Computed values

RbCu2As4 (I4/mmm) was studied in r2SCAN+rVV10, where its net moment equals 0.00 μB per atom. Ca3C3S (Cm) was studied in r2SCAN, where its net moment equals 0.00 μB per atom.